Simulation summary

## MnSb [P6_3/mmc, #194], (11-20) slab, 6.0 Å thick
PBEsol results
net moment: 1.67 μB/atom

## TiZrO4 [P2/c, #13], neutral vacancy on the Ti sublattice (VTi), 36-atom supercell
PBEsol results
largest spin moment on one atom: 0.678 μB

## AuNiMn2Sb2 [R3m, #160]
PBEsol results
net moment: 1.48 μB/atom

## SnHfGeSi3N8 [Pm, #6]
AM05 results
remark: doubtful: it includes the strain energy of another functional's geometry
energy of mixing from Sn2GeSi3N8 and Hf2GeSi3N8 in the Pm structure: 0.417 meV/atom

## Si2CGe [Pmn21], (100) surface, 10.2 Å film
PET-OMat-S (machine-learned potential) results
surface energy: 0.97 J/m2

## VNbN2 [P3m1, #156]
LDA results
volume: 11.5 Å³/atom

## RhVHf2 [P4/mmm, #123], (110) slab, 4.5 Å thick
CHGNet 0.3.0 (machine-learned potential) results
surface energy: 1.26 J/m2

## PtCo2Si6 [Immm], (001) surface, 22.8 Å film
PET-OMat-S (machine-learned potential) results
surface energy: 1.64 J/m2

## SnMnCu2 [Cmcm, #63], (001) slab, 6.5 Å thick
PBEsol results
mean distance to the nearest neighbour: 2.627 Å
distance between the film's outermost nuclei: 4.710 Å
shortest distance between two atoms: 2.565 Å

## In3PAsSb [P3m1, #156]
PBE results
lattice constant a: 4.426 Å
lattice constant c: 10.88 Å
density: 5.149 g/cm³
mean distance to the nearest neighbour: 2.662 Å
shortest distance between two atoms: 2.592 Å

## SnTiS2Se2 [P3m1, #156], Ta incorporated on the Ti sublattice (TaTi), 1 out of 4
r2SCAN+D3(BJ) results
lattice constant a: 3.613 Å
lattice constant c: 12.02 Å
mean distance from the doped site to its 6 nearest neighbours: 2.536 Å
change in volume per atom: -0.167 %

## α-Fe, Ru at a substitutional site (RuFe), 1 out of 32
optB88-vdW results
density of states within about 0.4 eV of the Fermi level: 0.988 states/eV per atom
spin polarisation near the Fermi level: 28.82 %
net spin moment of the cell: 66.06 μB
largest spin moment on one atom: 2.180 μB

## PdPtGeSi [Pmn2_1, #31]
PBEsol results
density of states within about 0.4 eV of the Fermi level: 0.265 states/eV per atom

## Pt2Ga3 [P-3m1], Cd substituting for Ga (6-fold site), 11.1% Cd
PBE+rVV10L results
density of states within about 0.4 eV of the Fermi level: 0.260 states/eV per atom

## Pt3Mn, (111) film, thickness ~9 Å, Ta replacing the outermost Mn atoms
PBE results
remark: doubtful
density of states within about 0.2 eV of the Fermi level: 0.821 states/eV per atom

## Ba2OS [R-3m, #166], (11-20) slab, 8.3 Å thick
PBEsol results
ionization energy: 3.82 eV

## PdNi, (110) film, roughly 8 Å in thickness, corresponding to a {100} face of the cubic parent
optB88-vdW results
work function: 5.29 eV

## Sr2BN2Br [R-3m, #166], S incorporated on the Br sublattice (SBr), 1 out of 4
LDA results
remark: doubtful: it includes the strain energy of another functional's geometry
substitution energy: 2.31 eV

## As2Se3 [C2/m], sheet, 2 layers
HSE03 results
remark: doubtful: the step to a band edge, which was taken from another method's bands, may not hold here
ionization energy: 5.47 eV

## GaIn2PAs2 [P3m1, #156]
PBE results
lattice constant a: 4.217 Å
lattice constant c: 10.39 Å

## body-centered cubic Mo
PBEsol results
density of states within about 0.4 eV of the Fermi level: 0.638 states/eV per atom

## α-PbO2-type GeO2 [Pbcn, #60], (010) slab, 10.8 Å thick
PBE results
electron affinity: 6.44 eV

## TiZrO2 [P321, #150]
PBEsol results
density of states within about 0.4 eV of the Fermi level: 0.180 states/eV per atom

## LaOI [P4/nmm, #129], sheet, 1-layer-thick film
optB86b-vdW results
mean electron mass: 0.68 m_e

## AlN [R-3m, #166], neutral vacancy on the N sublattice (VN), +0.8% biaxial (111) strain, 32-atom supercell, N-rich conditions
r2SCAN results
remark: doubtful: it includes the strain energy of another functional's geometry
defect formation energy: 7.03 eV

## 3R-WS2 [R3m, #160], sheet, 3-layer slab
LDA results
remark: doubtful
electron affinity: 4.14 eV

## ZnCdSSe [R3m, #160], (11-20) slab, 8.1 Å thick
PBEsol results
ionization energy: 5.87 eV

## normal spinel TiMg2O4, neutral vacancy on the Ti sublattice (VTi), 28-atom supercell
PBE results
mean outward shift of the defect site's first shell of neighbours: 0.314 Å
largest shift of a host atom: 0.323 Å

## HfCs2F6 [P-3, #147], neutral vacancy on the F sublattice (VF), 27-atom supercell
PBEsol results
net spin moment of the cell: 1 μB
largest spin moment on one atom: 0.266 μB

## La4N3H3 [P2/m], (100) surface, 6.0 Å film
PBEsol results
distance between the film's outermost nuclei: 4.128 Å
shortest distance between two atoms: 2.178 Å

## HgPd2Pt [C2/m, #12], (010) slab, 5.8 Å thick
vdW-DF-C09 results
remark: doubtful: it includes the strain energy of another functional's geometry
surface energy: 2.07 J/m2

## Al2InSc2N5 [Cm, #8], neutral In-on-Al antisite defect (InAl) (6-fold site), pure-element reservoirs, 30-atom supercell
SevenNet-l3i5 (machine-learned potential) results
defect formation energy: 3.19 eV